Computed values

DFT (PBEsol) run on Y4As2S3 (P-6m2) finished: bulk modulus = 69 GPa